Simulation summary

## CaGe2P2 (C2/m)
BEEF-vdW results
density of states within about 0.4 eV of the Fermi energy: 0.097 states/eV per atom

## Mg2Rh5GaB2 (P4/mbm, no. 127), lead atom occupying a gallium lattice site, 1 in 4
MS0 results
density of states within about 0.4 eV of the Fermi energy: 0.243 states/eV per atom

## Sc5Ti3N8 (R-3m, no. 166), indium atom occupying a scandium lattice site (site 1 of 3), 20% In
WC results
density of states within about 0.4 eV of the Fermi energy: 0.278 states/eV per atom

## Sc4IrPt2Zn (R-3m), neutral Zn vacancy, 32-atom cell
r²SCAN results
density of states within about 0.4 eV of the Fermi energy: 0.484 states/eV per atom

## Ti3FeS6 (P-31c, no. 163), neutral iron vacancy, 40-atom cell
PBEsol results
density of states within about 0.4 eV of the Fermi energy: 0.566 states/eV per atom
spin polarisation of the electronic states near the Fermi level: 0.92 %
M_tot per cell: 3.162 μ_B
highest spin moment of any atom: 2.279 μ_B

## Mn2CrGeS6 (R3, no. 146), neutral manganese vacancy (site 1 of 2), 30-atom cell
PBEsol results
density of states within about 0.4 eV of the Fermi energy: 0.488 states/eV per atom
spin polarisation of the electronic states near the Fermi level: -42.43 %
M_tot per cell: 19 μ_B
highest spin moment of any atom: 2.439 μ_B

## Sn4Si4C3Ge5 (P1, no. 1), antimony atom occupying a silicon lattice site (site 1 of 4), 1 in 8
r²SCAN results
density of states within about 0.4 eV of the Fermi energy: 0.092 states/eV per atom

## delta-AuSn (P63/mmc, no. 194)
r²SCAN results
density of states within about 0.4 eV of the Fermi energy: 0.320 states/eV per atom

## CaY2ZrP4 (P2/m, no. 10), neutral yttrium vacancy (site 1 of 2), 32-atom cell
LDA results
density of states within about 0.4 eV of the Fermi energy: 0.356 states/eV per atom

## D019 WCo3 (P63/mmc, no. 194), iridium atom occupying a tungsten lattice site, 1 in 6
LDA results
density of states within about 0.4 eV of the Fermi energy: 1.092 states/eV per atom
spin polarisation of the electronic states near the Fermi level: -0.08 %
M_tot per cell: 5.258 μ_B
highest spin moment of any atom: 0.358 μ_B

## HfRuPdGa (I-4m2, no. 119), titanium atom occupying a hafnium lattice site, 1 in 8
PBEsol results
density of states within about 0.4 eV of the Fermi energy: 0.320 states/eV per atom

## SnSi3C (R3m, no. 160), neutral silicon vacancy (site 1 of 6), 40-atom cell
HSE03 results
density of states within about 0.4 eV of the Fermi energy: 0.133 states/eV per atom

## BaAu3Si (R3, no. 146), neutral gold vacancy, 35-atom cell
HSE06 results
density of states within about 0.4 eV of the Fermi energy: 0.276 states/eV per atom

## Y2GaTe (C2/c, no. 15), aluminum atom occupying a gallium lattice site, 1 in 10
SOGGA results
density of states within about 0.4 eV of the Fermi energy: 0.611 states/eV per atom

## TiAg4 (C2/m, no. 12), scandium atom occupying a titanium lattice site, 1 in 6
r²SCAN+SOC results
density of states within about 0.4 eV of the Fermi energy: 0.564 states/eV per atom

## Sr2Au7Zn (P-4m2, no. 115), neutral gold vacancy (site 4 of 5), 30-atom cell
HSE06 results
density of states within about 0.4 eV of the Fermi energy: 0.333 states/eV per atom